Computed values

| Crystal | Space group | System | Method | Remark | Result |
|---|---|---|---|---|---|
| hydroxylated m-HfO2(-111) slab carrying 2.3 terminal OH and 2.3 bridging OH groups per square nanometre | - | reaction O-H* + NbCl5 → O-NbCl4* + HCl (first ligand exchange), 1.31 nm² cell | r2SCAN+rVV10 | a surface atom is also pulled from its site; other bonds change too | post-reaction bond distance R(Nb-O) of the newly formed bond 1.89 angstrom |
| amorphous Ga-Zn oxide (Ga:Zn = 1:2) | - | Zn atom (bonded to 4 O; to 3 O without the defect; 3.23 Å from the defect) at interstitial H (charge -1; as a hydroxyl; nearest metals Zn at 2.4 Å, Zn at 2.5 Å, Zn at 2.6 Å, Zn at 2.6 Å and Ga at 3.2 Å) | LAK on r2SCAN geometries | such values missed their lab check; a learned potential made the glass; metals trap two of the electrons, and in HSE06 such forms are almost never as stable as charge +1; includes a lasting rearrangement of the glass | C_Q(⁶⁷Zn) 38.9 MHz |
| 6-layer stack of BN in Ab Bc Ab Ca Ab Bc stacking | - | sites lettered from the bottom, anions in capitals | r2SCAN+rVV10 | - | vertical distance between the adjacent surface atomic planes of layers 1 and 2, counted from the bottom 3.276 angstrom; vertical distance between the adjacent surface atomic planes of layers 2 and 3, counted from the bottom 3.263 angstrom; vertical distance between the adjacent surface atomic planes of layers 3 and 4, counted from the bottom 3.258 angstrom; vertical distance between the adjacent surface atomic planes of layers 4 and 5, counted from the bottom 3.261 angstrom; vertical distance between the adjacent surface atomic planes of layers 5 and 6, counted from the bottom 3.277 angstrom |
| aqueous conversion of [Ni(NH2OH)(OH)(H2O)4]⁺ (octahedral, triplet, ligand bound by 1 amine N, protonated at O on N) to [Ni(NH2O)(H2O)4]⁺ (octahedral, triplet, ligand bound by 1 O on N and 1 amine N) | - | balanced by liquid water; ligand, in any protonation state: hydroxylamine | LC-ωPBE-D3(BJ)/SMD//B3LYP-D4 with no outer waters | not checked against measurements | standard Gibbs free energy change at 25 °C 24.9 kJ mol⁻¹ |
| gaseous BMeF2 | - | name: difluoro(methyl)borane | binary-encounter-Bethe (BEB) theory on G0W0 levels//ωB97X-D3(BJ) | this method missed its lab check | peak value of the total electron ionisation cross-section Q_ion 6.62 Å² |
| monolayer WSe2 | - | etch step ClF3(g) → ClF2 (near the surface, with no covalent bond to it) + F (on 1 Se), where the ClF2 is held as an anion (ClF3 breaking its Cl-F bond), 1.51 nm² cell | r2SCAN+rVV10 | its k-points omit Γ, so the gap may be too wide | pre-reaction highest occupied energy level of the slab with respect to vacuum -5.40 eV; energy of the lowest unoccupied state of the initial slab, referenced to vacuum -3.58 eV |
| Si | Fd-3m | O on Si's site at the extrinsic stacking fault on (111), charge 0 | r2SCAN (VASP) | - | relaxation volume at a bulk-like site far from the fault plane -11.9 Å^3 |
| amorphous oxide with a metal composition of In:Ga:Zn = 3:2:1 | - | O atom (bonded to 3 In and 1 Ga; 3.57 Å from the defect) at an O vacancy (charge +2; the missing O was bonded to 1 In, 1 Ga and 1 Zn; nearest metals Ga at 2.1 Å, Zn at 2.1 Å, In at 2.2 Å, Ga at 3.1 Å and Ga at 3.3 Å) | DFT (r2SCAN) | not checked against measurements; a learned potential made the glass; without the cell's charged background, about 0.2 eV higher per unit of positive charge; with the core hole its sign may differ | initial-state ΔBE(O 1s) vs. the O mean in the defect-free film 0.37 eV; O 1s binding energy shift without final-state effects, relative to the same atom in the absence of the defect 0.12 eV |
| amorphous LaAlO3 | - | one Kr atom, at one cell's lowest site, centred 2.52 Å from the nearest atom of the undisturbed glass, closest contact Kr to O 2.76 Å | r2SCAN on r2SCAN+rVV10 geometries | not checked against measurements; a learned potential made the glass | dissolution energy (referenced to the free gas, negative if favorable) 1.62 eV |
| gas-phase dissociative ionization e⁻ + Hf(NMe2)3(O2CH) → Hf(NMe2)2(O2CH) + NMe2⁺ (rearranged) + 2 e⁻ | - | - | ωB97M-V//ωB97X-D3(BJ) | not checked against measurements | 0 K thermochemical limit for the reaction 9.98 eV |
| gaseous IrCp(vtms) | - | name: (cyclopentadienyl)(vinyltrimethylsilane)iridium | G0W0@ωB97X-D3(BJ)//ωB97X-D3(BJ) | not checked against measurements | negative of the energy of occupied level 7 relative to vacuum, counted from the highest, degenerate levels grouped 10.3 eV; negative of the energy of occupied level 8 relative to vacuum, counted from the highest, degenerate levels grouped 10.6 eV; negative of the energy of occupied level 9 relative to vacuum, counted from the highest, degenerate levels grouped 10.9 eV; negative of the energy of occupied level 10 relative to vacuum, counted from the highest, degenerate levels grouped 11.4 eV; negative of the energy of occupied level 11 relative to vacuum, counted from the highest, degenerate levels grouped 13.1 eV; negative of the energy of occupied level 12 relative to vacuum, counted from the highest, degenerate levels grouped 13.3 eV |
| hydroxylated (101) face of α-cristobalite SiO2 with 4.9 OH nm⁻² present as single silanols | - | loss peak (mostly the O-H stretch of weakly hydrogen-bonded OH bonded to Si; the higher in wavenumber of 2 such) in the infrared difference spectrum (after less before, reacting groups only, field normal to the surface, 20 cm-1 line width) of the step O-H* + Ir(MeCp)(chd) → O-Ir(chd)* + MeCpH (chd = 1,3-cyclohexadiene), 1.6 nm² cell | r2SCAN+rVV10 | such values missed their lab check in r2SCAN+rVV10; the product may have lower forms | harmonic frequency 3772 cm^-1 |